| Crystal | Symmetry | System | Theory | Largest shift of a host atom [Å] |
|---|---|---|---|---|
| rhombohedral AlCu | R-3m | neutral interstitial N atom, 32-atom simulation cell | PBE | 0.165 |
| alpha-gallium oxide | - | neutral interstitial Li atom, 40-atom simulation cell | LDA | 0.275 |
| rhombohedral lithium hexafluoroniobate | R-3 | neutral interstitial Cu atom, -2% biaxial strain in the (0001) plane (cubic {111}), 32-atom supercell | PBEsol | 0.344 |
| trigonal ZrSnS4 | P-3m1 | neutral Zr self-interstitial, 24-atom simulation cell | PBE+D3(BJ) | 0.372 |
| Si5C4Ge | Cm | neutral Si vacancy (next to 2 C), 30-atom cell | r2SCAN | 0.413 |
| alpha-titanium | P63/mmc | neutral Ti self-interstitial, 36-atom simulation cell | PBE | 0.380 |
| kappa-Hf9W4S | - | neutral S self-interstitial, 28-atom simulation cell | PBEsol | 0.163 |
| anatase IrO2 | I41/amd | neutral Ir interstitial, 30-atom cell | r2SCAN | 0.976 |
| spinel cadmium indate | - | neutral interstitial H atom, 28-atom simulation cell | r2SCAN | 0.378 |
| AuBe5-type HfNi5 | - | neutral interstitial C atom, 24-atom simulation cell | PBEsol | 0.415 |
| orthorhombic BaSi6N8O | Imm2 | neutral Si self-interstitial, 32-atom simulation cell | r2SCAN | 0.679 |
| rhombohedral silver chromium diselenide | R3m | neutral interstitial F atom, 28-atom supercell at +1% (0001) epitaxial strain | PBE | 1.861 |